Crystal, System, Functional, Remark, Result
surface step CHC(O)CHC(O)O* + O* → CC(O)CHC(O)O* + OH* on the (100) face of rhodium, -, harmonic transition-state theory on RPBE//rev-vdW-DF2, -, "log10 of the forward rate constant in s⁻¹ (200 °C, per site at unit coverages) 2.1; log10 of the forward rate constant in s⁻¹ (300 °C, per site at unit coverages) 4.0; log10 of the forward rate constant in s⁻¹ (400 °C, per site at unit coverages) 5.3; log10 of the backward rate constant in s⁻¹ (300 °C, per site at unit coverages) 0.1"
the reaction Mo(N(CH3)2)4* → Mo(CH3NCH2)(N(CH3)2)3* + H* on Mo(110) precovered with 9.1 NH per nm², 1.75 nm² cell, harmonic transition-state theory on r2SCAN+rVV10//rev-vdW-DF2, "the same calculation in rev-vdW-DF2 missed its lab check on clean surfaces' barriers; the layer rearranges into a higher form than its reference, and a lower one may exist; the layer has a lower arrangement that the search missed; may be too fast, as any rise to the separated fragments isn't counted", log10 of the forward rate constant in s⁻¹ (200 °C) 7.8; log10 of the forward rate constant in s⁻¹ (300 °C) 8.6; log10 of the forward rate constant in s⁻¹ (400 °C) 9.2
"cleavage of fluorine from surface-bound Al(CH3)F2, with Al(CH3)F and F both staying adsorbed, on Ni2Al3(10-11) terminated by aluminum", -, harmonic transition-state theory on r2SCAN+rVV10//rev-vdW-DF2, the same calculation in rev-vdW-DF2 missed its lab check on barriers, "log10 of the forward rate constant in s⁻¹ (200 °C) 6.8; log10 of the forward rate constant in s⁻¹ (300 °C) 7.9; log10 of the forward rate constant in s⁻¹ (400 °C) 8.7; log10 of the backward rate constant in s⁻¹ (300 °C, per site at unit coverages) 10.9; log10 of the reaction probability per collision from the gas (300 °C) 0.0"
Ir(acac)(CO)2* → Ir(acac)(CO)* + CO* on Ir(111) with 15.5 Zn per nm² preadsorbed, "1.61 nm² cell, acac: acetylacetonate", harmonic transition-state theory on optB88-vdW//rev-vdW-DF2, "the same calculation in rev-vdW-DF2 missed its lab check on clean surfaces' barriers; may be too fast, as any rise to the separated fragments isn't counted", log10 of the forward rate constant in s⁻¹ (200 °C) 1.1; log10 of the forward rate constant in s⁻¹ (300 °C) 3.3; log10 of the forward rate constant in s⁻¹ (400 °C) 4.8; log10 of the reaction probability per collision from the gas (300 °C) -5.4
reaction Ni(dmap)2* → Ni(dmap)* + dmap* on Al/Ni-terminated NiAl(110) precovered with 1.8 dmap per nm², "1.64 nm² cell, dmap: 1-dimethylamino-2-propoxide", harmonic transition-state theory on RPBE//rev-vdW-DF2, "the layer rearranges into a higher form than its reference, and a lower one may exist; the search may have missed a lower arrangement of the layer; DFT didn't follow the whole path; may be too fast, as any rise to the separated fragments isn't counted; the reactant is unbound in this method, so this means little", log10 of the forward rate constant in s⁻¹ (200 °C) -6.8; log10 of the forward rate constant in s⁻¹ (300 °C) -3.4; log10 of the forward rate constant in s⁻¹ (400 °C) -1.1
AlH2Cl* → AlH2* + Cl* on the Al-terminated D0₂₃ ZrAl3(110) surface, -, harmonic transition-state theory on rev-vdW-DF2, this method missed its lab check on barriers, "log10 of the forward rate constant in s⁻¹ (200 °C) 9.6; log10 of the forward rate constant in s⁻¹ (300 °C) 10.1; log10 of the forward rate constant in s⁻¹ (400 °C) 10.5; log10 of the backward rate constant in s⁻¹ (300 °C, per site at unit coverages) 10.9; log10 of the reaction probability per collision from the gas (300 °C) 0.0"
NbBr5* + H* → NbBr4* + HBr* on Si-terminated NbSi2(10-12) with a H precoverage of 9.8 per nm², periodic surface cell of 1.53 square nanometres, harmonic transition-state theory on optB88-vdW//rev-vdW-DF2, "the same calculation in rev-vdW-DF2 missed its lab check on clean surfaces' barriers; the surface itself rearranges; the layer rearranges into a higher form than its reference, and a lower one may exist; it may split as it lands; the barrier may be too high, as the path starts above the reactants' lowest state; the saddle has no imaginary mode on a rigid slab; may be too fast, as any rise to the separated fragments isn't counted", "log10 of the forward rate constant in s⁻¹ (200 °C, per site at unit coverages) -3.9; log10 of the forward rate constant in s⁻¹ (300 °C, per site at unit coverages) -0.7; log10 of the forward rate constant in s⁻¹ (400 °C, per site at unit coverages) 1.5"
"loss of one H atom from adsorbed CH3CH to the Al/Ru-terminated RuAl(110) surface, leaving CH3C* and H*", -, harmonic transition-state theory on rev-vdW-DF2, this method missed its lab check on barriers; the saddle is mainly another motion than the bond's breaking, "log10 of the forward rate constant in s⁻¹ (200 °C) 12.0; log10 of the forward rate constant in s⁻¹ (300 °C) 12.3; log10 of the forward rate constant in s⁻¹ (400 °C) 12.6; log10 of the backward rate constant in s⁻¹ (300 °C, per site at unit coverages) 3.1"
the reaction AlHF2* → AlF2* + H* on Pt(111), -, harmonic transition-state theory on RPBE//rev-vdW-DF2, the saddle is mainly another motion than the bond's breaking, "log10 of the forward rate constant in s⁻¹ (200 °C) 12.8; log10 of the forward rate constant in s⁻¹ (300 °C) 12.8; log10 of the forward rate constant in s⁻¹ (400 °C) 12.8; log10 of the backward rate constant in s⁻¹ (300 °C, per site at unit coverages) -2.1; log10 of the reaction probability per collision from the gas (300 °C) -1.2"
reaction Ta((CH3)3CN)(HN(CH3)2)(N(CH3)2)2N* → Ta((CH3)3CN)(N(CH3)2)2N* + HN(CH3)2* on N-terminated ε-TaN(10-11), -, harmonic transition-state theory on optB88-vdW//rev-vdW-DF2, the same calculation in rev-vdW-DF2 missed its lab check on barriers, "log10 of the forward rate constant in s⁻¹ (200 °C) 9.6; log10 of the forward rate constant in s⁻¹ (300 °C) 10.3; log10 of the forward rate constant in s⁻¹ (400 °C) 10.8; log10 of the backward rate constant in s⁻¹ (300 °C, per site at unit coverages) -5.5"
bond scission in SiBr3Cl* yielding SiBr3* + Cl* on Si-terminated HfSi(210) (axes chosen so that b < c < a), -, harmonic transition-state theory on r2SCAN+rVV10//rev-vdW-DF2, "the same calculation in rev-vdW-DF2 missed its lab check on barriers; the path may rise further; only an estimate, as no saddle converged; further bonds break past the saddle", "log10 of the forward rate constant in s⁻¹ (200 °C) 12.1; log10 of the forward rate constant in s⁻¹ (300 °C) 12.1; log10 of the forward rate constant in s⁻¹ (400 °C) 12.1; log10 of the backward rate constant in s⁻¹ (300 °C, per site at unit coverages) -8.9; log10 of the reaction probability per collision from the gas (300 °C) 0.0"
the reaction WBr5* + B* → WBr4* + BBr* on W(110), -, harmonic transition-state theory on rev-vdW-DF2, "this method missed its lab check on barriers; close to its periodic image, so may depend on the cell's size; the path's real top is probably higher; only an estimate, as no saddle converged; further bonds break past the saddle", "log10 of the forward rate constant in s⁻¹ (200 °C, per site at unit coverages) 8.5; log10 of the forward rate constant in s⁻¹ (300 °C, per site at unit coverages) 9.3; log10 of the forward rate constant in s⁻¹ (400 °C, per site at unit coverages) 9.8; log10 of the backward rate constant in s⁻¹ (300 °C, per site at unit coverages) 5.4"
reaction CH4* → CH3* + H* on Ni-terminated δ-Ni2Si(100) (axes b < a < c) precovered with 7.6 CH3 per nm², periodic surface cell of 1.05 square nanometres, harmonic transition-state theory on optB88-vdW//rev-vdW-DF2, "the same calculation in rev-vdW-DF2 missed its lab check on clean surfaces' barriers; the layer rearranges into a higher form than its reference, and a lower one may exist; the search may have missed a lower arrangement of the layer", "log10 of the forward rate constant in s⁻¹ (200 °C) -9.3; log10 of the forward rate constant in s⁻¹ (300 °C) -5.9; log10 of the forward rate constant in s⁻¹ (400 °C) -3.5; log10 of the backward rate constant in s⁻¹ (300 °C, per site at unit coverages) 11.4; log10 of the reaction probability per collision from the gas (300 °C, if the layer doesn't block it) -17.3"
reaction Ru(EtCp)(dmpd)* → Ru(EtCp)* + dmpd* on Ru(10-15) precovered with 5.9 O per nm², "1.69 nm² cell, dmpd: 2,4-dimethylpentadienyl", harmonic transition-state theory on optB88-vdW//rev-vdW-DF2, "the same calculation in rev-vdW-DF2 missed its lab check on clean surfaces' barriers; the layer rearranges into a higher form than its reference, and a lower one may exist; the barrier may be far too high, as the path may not begin at the reactant's lowest pose; the search may have missed a lower arrangement of the layer; may be too fast, as any rise to the separated fragments isn't counted", log10 of the forward rate constant in s⁻¹ (200 °C) 5.3; log10 of the forward rate constant in s⁻¹ (300 °C) 6.7; log10 of the forward rate constant in s⁻¹ (400 °C) 7.6
the reaction Hf(N(CH3)2)(NH3)(Cp)* → Hf(N(CH3)2)(NH2)(Cp)* + H* on Hf/N-terminated HfN(100), -, harmonic transition-state theory on RPBE//rev-vdW-DF2, "the barrier may be too low, as DFT didn't follow the whole path", "log10 of the forward rate constant in s⁻¹ (200 °C) 9.2; log10 of the forward rate constant in s⁻¹ (300 °C) 9.9; log10 of the forward rate constant in s⁻¹ (400 °C) 10.4; log10 of the backward rate constant in s⁻¹ (300 °C, per site at unit coverages) -8.7"
AlH(CH3)2* dissociation to Al(CH3)2* and H* on the Al/Rh-terminated RhAl(110) surface at a preadsorbed CH3 coverage of 7.9 nm⁻², periodic surface cell of 1.01 square nanometres, harmonic transition-state theory on RPBE//rev-vdW-DF2, "the surface itself rearranges; the layer rearranges into a higher form than its reference, and a lower one may exist", "log10 of the forward rate constant in s⁻¹ (200 °C) -1.9; log10 of the forward rate constant in s⁻¹ (300 °C) 0.2; log10 of the forward rate constant in s⁻¹ (400 °C) 1.8; log10 of the backward rate constant in s⁻¹ (300 °C, per site at unit coverages) 8.0"
the reaction Ni(acac)2* → Ni(acac)* + acac* on Ni/Si-terminated NiSi(111) precovered with 3.9 CH3 per nm², "1.54 nm² cell, acac: acetylacetonate", harmonic transition-state theory on rev-vdW-DF2, "this method missed its lab check on clean surfaces' barriers; the path may rise further; a lower path may have been missed; only an estimate, as no saddle converged; may be too fast, as any rise to the separated fragments isn't counted; DFT didn't follow the whole path", log10 of the forward rate constant in s⁻¹ (200 °C) 9.8; log10 of the forward rate constant in s⁻¹ (300 °C) 10.4; log10 of the forward rate constant in s⁻¹ (400 °C) 10.9
reaction Si3H8* → SiH3SiH2* + SiH3* on Co/Si-terminated CoSi(100) precovered with 1.9 (EtCp) per nm², periodic surface cell of 1.56 square nanometres, harmonic transition-state theory on r2SCAN+rVV10//rev-vdW-DF2, the same calculation in rev-vdW-DF2 missed its lab check on clean surfaces' barriers; it may split as it lands; the slab's lower magnetic state isn't used, log10 of the forward rate constant in s⁻¹ (200 °C) 7.3; log10 of the forward rate constant in s⁻¹ (300 °C) 8.2; log10 of the forward rate constant in s⁻¹ (400 °C) 8.9
the reaction BH2OCH(CH2N(CH3)2)(CH3)* → BHOCH(CH2N(CH3)2)(CH3)* + H* on Ni(111), -, harmonic transition-state theory on optB88-vdW//rev-vdW-DF2, "the same calculation in rev-vdW-DF2 missed its lab check on barriers; a lower, chelated state may have been missed", log10 of the forward rate constant in s⁻¹ (200 °C) 13.0; log10 of the forward rate constant in s⁻¹ (300 °C) 13.1; log10 of the forward rate constant in s⁻¹ (400 °C) 13.1
the reaction cyclo[CH(Si)CHCHCHCH]* → (Cp)* + Si* on Co/Si-terminated CoSi2(110), -, harmonic transition-state theory on RPBE//rev-vdW-DF2, -, "log10 of the forward rate constant in s⁻¹ (200 °C) 3.4; log10 of the forward rate constant in s⁻¹ (300 °C) 5.0; log10 of the forward rate constant in s⁻¹ (400 °C) 6.2; log10 of the backward rate constant in s⁻¹ (300 °C, per site at unit coverages) 9.9"
cleavage of C2H5* into C2H4* and H* on the Al/Cu-terminated (101) surface of θ-phase CuAl2, -, harmonic transition-state theory on optB88-vdW//rev-vdW-DF2, the same calculation in rev-vdW-DF2 missed its lab check on barriers, "log10 of the forward rate constant in s⁻¹ (200 °C) -0.9; log10 of the forward rate constant in s⁻¹ (300 °C) 1.4; log10 of the forward rate constant in s⁻¹ (400 °C) 3.1; log10 of the backward rate constant in s⁻¹ (300 °C, per site at unit coverages) 6.6"
breakdown of SiCl2N(CH3)2 already adsorbed on Si/Ti-terminated Ti5Si3(0001) into N(CH3)2* and SiCl2*, -, harmonic transition-state theory on optB88-vdW//rev-vdW-DF2, the same calculation in rev-vdW-DF2 missed its lab check on barriers; the program warned about an electronic state, "log10 of the forward rate constant in s⁻¹ (200 °C) 0.1; log10 of the forward rate constant in s⁻¹ (300 °C) 2.6; log10 of the forward rate constant in s⁻¹ (400 °C) 4.3; log10 of the backward rate constant in s⁻¹ (300 °C, per site at unit coverages) 0.5"
SiBrI(ads) → SiI(ads) + Br(ads) on tetragonal MoSi2(110) (Mo/Si termination), -, harmonic transition-state theory on r2SCAN+rVV10//rev-vdW-DF2, "the same calculation in rev-vdW-DF2 missed its lab check on barriers; no saddle, as the path falls straight to the products", "log10 of the forward rate constant in s⁻¹ (200 °C) 12.7; log10 of the forward rate constant in s⁻¹ (300 °C) 12.6; log10 of the forward rate constant in s⁻¹ (400 °C) 12.6; log10 of the backward rate constant in s⁻¹ (300 °C, per site at unit coverages) 10.2"
"SiH2I2* → SiH2I* + I* over RuSi(110) in the CsCl structure type, Ru/Si-terminated, carrying 6.2 CO/nm²", periodic surface cell of 0.97 square nanometres, harmonic transition-state theory on optB88-vdW//rev-vdW-DF2, the same calculation in rev-vdW-DF2 missed its lab check on clean surfaces' barriers; it may split as it lands; the saddle has no imaginary mode on a rigid slab, log10 of the forward rate constant in s⁻¹ (200 °C) -0.5; log10 of the forward rate constant in s⁻¹ (300 °C) 1.7; log10 of the forward rate constant in s⁻¹ (400 °C) 3.3
the reaction MoH2Cp2* → MoH2(Cp)* + (Cp)* on Si-terminated Mo5Si3(110), -, harmonic transition-state theory on optB88-vdW//rev-vdW-DF2, the same calculation in rev-vdW-DF2 missed its lab check on barriers; the saddle has no imaginary mode on a rigid slab; DFT didn't follow the whole path, "log10 of the forward rate constant in s⁻¹ (200 °C) 10.9; log10 of the forward rate constant in s⁻¹ (300 °C) 11.3; log10 of the forward rate constant in s⁻¹ (400 °C) 11.6; log10 of the backward rate constant in s⁻¹ (300 °C, per site at unit coverages) -0.7; log10 of the reaction probability per collision from the gas (300 °C) 0.0"
dissociation of adsorbed CH2CHCH2 into adsorbed CH2CHCH and H on Al/Ir-terminated IrAl(110) with 3.9 preadsorbed Al atoms per nm², periodic surface cell of 1.02 square nanometres, harmonic transition-state theory on RPBE//rev-vdW-DF2, "the barrier may be too high, as the path starts above the reactants' lowest state", "log10 of the forward rate constant in s⁻¹ (200 °C) 1.2; log10 of the forward rate constant in s⁻¹ (300 °C) 3.2; log10 of the forward rate constant in s⁻¹ (400 °C) 4.6; log10 of the backward rate constant in s⁻¹ (300 °C, per site at unit coverages) 0.4"
reaction PtCl2(CO)2* → PtCl2(CO)* + CO* on Si-terminated PtSi(011) (axes b < a < c) precovered with 3.8 N(CH3)2 per nm², periodic surface cell of 1.58 square nanometres, harmonic transition-state theory on optB88-vdW//rev-vdW-DF2, "the same calculation in rev-vdW-DF2 missed its lab check on clean surfaces' barriers; an adsorbed state may be short-lived; it may split as it lands; DFT didn't follow the whole path; may be too fast, as any rise to the separated fragments isn't counted", log10 of the forward rate constant in s⁻¹ (200 °C) 9.8; log10 of the forward rate constant in s⁻¹ (300 °C) 10.5; log10 of the forward rate constant in s⁻¹ (400 °C) 11.0
reaction TiBr* + H* → Ti* + HBr* on Si/Ti-terminated C54-TiSi2(131) (axes a < b < c), -, harmonic transition-state theory on RPBE//rev-vdW-DF2, "no saddle, and the path may rise further", "log10 of the forward rate constant in s⁻¹ (200 °C, per site at unit coverages) -9.8; log10 of the forward rate constant in s⁻¹ (300 °C, per site at unit coverages) -5.6; log10 of the forward rate constant in s⁻¹ (400 °C, per site at unit coverages) -2.6"
cleavage of Si2H6* into SiH3SiH2* + H* on a TaSi2(10-12) slab terminated by Si and pre-covered by 7.9 CH3O per nm², periodic surface cell of 1.53 square nanometres, harmonic transition-state theory on rev-vdW-DF2, "this method missed its lab check on clean surfaces' barriers; the surface itself rearranges; the layer rearranges into a lower form than its reference; an adsorbed state may be short-lived; it may split as it lands; the layer has a lower arrangement that the search missed; counts from the reactant's rearranged layer; the top may be too high, as its layer is in a higher form than the reactant's; the search may have missed a lower arrangement of the layer; may include a further rebuilding of the surface; the barrier may be far too high, as the top wasn't joined to the reactant; no saddle, as the path falls straight to the products", log10 of the forward rate constant in s⁻¹ (200 °C) 3.4; log10 of the forward rate constant in s⁻¹ (300 °C) 4.5; log10 of the forward rate constant in s⁻¹ (400 °C) 5.3